DFT results

| Crystal | Case | Method | Remark | Result |
|---|---|---|---|---|
| amorphous hydrogenated silicon with 10 at.% hydrogen content (simulated as H12Si108) | reaction Si-H + HCl → Si-Cl + H2 of one molecule with one Si-H bond, lowest located in a site search for this bond type | rev-vdW-DF2 on r2SCAN+rVV10 geometries | barely checked against measurements; a learned potential made the glass; some cells of the glass have a lower form; probably about 0.2 eV too low, to judge by coupled cluster on molecules; a higher saddle may lie on the way | transition-state energy (relative to the free gas and the empty glass) 0.44 eV |
| hydrogenated amorphous SiC with 42 atomic percent hydrogen (simulated as Si40C44H60) | reaction Si-Si + CH3OH → Si-OCH3 + H-Si of one molecule with one Si-Si bond, for a typical Si–Si bond of 2.38 Å, with 3 C and 1 Si neighbors on the attacked atom and 3 C and 1 Si on the leaving atom, whose other bonds make angles of 97°, 109° and 115° with this bond | rev-vdW-DF2 on r2SCAN+rVV10 geometries | barely checked against measurements; the glass is a bond-switching model; other bonds change too; probably about 0.2 eV too low, to judge by coupled cluster on molecules | transition-state energy (relative to the free gas and the empty glass) 2.49 eV; activation barrier (from the molecule's lowest state beside the bond) 3.14 eV |